First-principles data

nitrogen diffusion along the CSL heterointerface of Cu(111) and Ti(0001), surface cell ratio 4:3, misorientation 30°, Ti strain ε1 = -0.6%, ε2 = -0.6%; RPBE (remark: the same calculation in r2SCAN missed its lab check; an idealized interface; the defect probably lies lower away from the interface); migration barrier of the interstitial N (along [-101]): 0.29 eV; migration barrier of the interstitial N (along [1-21]): 0.29 eV
α-Al2O3 (0001) (hydroxylated, bridging OH: 15.3 nm⁻²), Ru atom (in a molecule with no bond to the surface; bonded to 10 C) of intact adsorbed Ru(EtCp)2, surface coverage 0.73 nm⁻²; r²SCAN ΔSCF on r²SCAN+rVV10 geometries (remark: its lab check passed, but had no case like this; its calibration, in a metal, may not carry over; less sure for a transition metal in a compound); core-level Ru 3d5/2 binding energy (from the vacuum level of the adsorbate-free surface, calibrated to one measured line): 284.71 eV
aqueous complexation reaction [Ce(H2O)8]³⁺ + C2H3O3⁻ = [Ce(C2H3O3)(H2O)7]²⁺ + H2O, ligand, in any protonation state: glycolate; ωB97M-V/C-PCM//B3LYP-D4 with no outer waters (remark: the same calculation in ωB97M-V/SMD missed its lab check); log10 of the binding constant at 25 °C: 10.3
HCOOH adsorbed on bare GaN(10-10), coverage 1.01 per nm², intact; r²SCAN+rVV10 (remark: at best metastable, as a reacted form is lower in r2SCAN+rVV10); shortest bond from adsorbate O to surface Ga: 1.85 Å; shortest bond from adsorbate C to surface N: 1.51 Å; shortest hydrogen bond (O-H···N, from the adsorbate's H to the acceptor): 2.17 Å; largest change in C-O bond length on adsorption: 0.198 Å; largest change in O-H bond length on adsorption: 0.006 Å; largest change in C-H bond length on adsorption: 0.001 Å
BP (F-43m) with Sn on 6.25% of the B sites (2.7×10²¹ cm⁻³), periodic array of neutral dopants, at the undoped r2SCAN lattice, no spin-orbit coupling; r2SCAN meta-GGA (remark: not checked against measurements); shift of the valence band edge on doping (aligned at the host's cores): 0.073 eV; spectral weight kept by the valence band edge: 89 %; share of the valence band edge on Sn: 7.1 %; shift of the conduction band edge on doping (aligned at the host's cores): -0.214 eV; spectral weight kept by the conduction band edge: 88 %; share of the conduction band edge on Sn: 9.9 %
amorphous InGaZnO_x (In/Ga/Zn molar ratio 3/2/1), In atom (with a share of the trapped electrons; neighbours O at 2.04, 2.08, 2.18 and 2.24 Å; H at 2.27 Å; nearest metal In at 2.97 Å; 2.27 Å from the defect) at an O vacancy holding one H (charge -1; as H on metal; the missing O was bonded to 1 In, 2 Ga and 1 Zn; nearest metals Ga at 1.8 Å, Ga at 2.2 Å, In at 2.5 Å, Ga at 3.0 Å and Zn at 3.2 Å); LAK ΔSCF on r²SCAN geometries (remark: not checked against measurements; a learned potential made the glass; it may ionize in a larger cell; metals trap two of the electrons, and in HSE06 such forms are almost never as stable as charge +1; includes a lasting rearrangement of the glass; without the cell's charged background, about 0.2 eV higher per unit of positive charge); core-level In 3d binding-energy shift (relative to its element's mean in the defect-free film): -0.20 eV
gas-phase dissociation Y(iPr)Cl2⁻ → Y(iPr)Cl + Cl⁻; ωB97M-V//ωB97X-D3(BJ) (remark: not checked against measurements); dissociation energy at 0 K: 2.81 eV
wurtzite AlN in P63mc, O on N's site next to interstitial H, net spin 0 μB at charge +2 and 1 μB at charge +1, in a metastable form at charge +2; HSE06 hybrid DFT (remark: one charge is never the lowest (negative U); the pair isn't bound at some charges); transition level above valence band (+2/+1): 3.35 eV; transition level below conduction band (+2/+1): 2.24 eV
reactant complex of the gas-phase ligand exchange Co(EtCp)2 + AlH3 → CoH(EtCp) + AlH2(EtCp), 2S+1 = 2; ωB97X-D3(BJ); entropy at 298 K and 1 bar relative to the separated reactants: -147.7 J/(mol K); total Hirshfeld charge on the first reactant's atoms: 0.21 e; net spin population on the first reactant's atoms: 1.00
reaction of ScHBr2 with H2 to form ScH2Br and HBr in the gas phase; collision-limit rate theory on r²SCAN-D4//ωB97X-D3(BJ) (remark: the same calculation in ωB97M-V missed its lab check on rates; no saddle was found, and the real rate may be far lower); log10 of an upper bound on the rate constant in cm³ molecule⁻¹ s⁻¹ (100 °C, high-pressure limit): -40.1; log10 of an upper bound on the rate constant in cm³ molecule⁻¹ s⁻¹ (200 °C, high-pressure limit): -33.3; log10 of an upper bound on the rate constant in cm³ molecule⁻¹ s⁻¹ (300 °C, high-pressure limit): -28.8; log10 of an upper bound on the rate constant in cm³ molecule⁻¹ s⁻¹ (400 °C, high-pressure limit): -25.7
the reaction CH3OH* → CH3* + OH* on Ir(111) precovered with 1.9 (Cp) per nm², 1.61 nm² cell; RPBE//rev-vdW-DF2 (remark: not checked against measurements; the layer has a lower arrangement that the search missed); reaction energy (each species adsorbed separately): 0.24 eV
amorphous Ga-Zn oxide (Ga:Zn = 1:5), 12 O atoms (those within 4 Å of the defect) at an O vacancy (charge +2; the missing O was bonded to 2 Ga and 1 Zn; nearest metals Ga at 2.1 Å, Zn at 2.6 Å, Zn at 3.0 Å, Ga at 3.3 Å and Zn at 3.4 Å); r2SCAN meta-GGA (remark: not checked against measurements; a learned potential made the glass; without the cell's charged background, about 0.2 eV higher per unit of positive charge); mean initial-state O 1s binding-energy shift (relative to the same atoms without the defect): 0.32 eV